First-principles data

lithium calcium silicate (space group Pmn21, #31) / r²SCAN / ε_∞: 2.82 / lowest zone-center optical phonon frequency: 109 cm⁻¹ / top of the phonon spectrum at Γ with the LO–TO correction applied: 1029 cm⁻¹ / average frequency of the IR-active modes: 204 cm⁻¹
yttrium tantalate (space group Cmc21, #36) / r²SCAN / ε_∞: 4.42 / lowest zone-center optical phonon frequency: 72 cm⁻¹ / top of the phonon spectrum at Γ with the LO–TO correction applied: 933 cm⁻¹ / average frequency of the IR-active modes: 162 cm⁻¹ / ionic contribution to the static dielectric constant: 25.5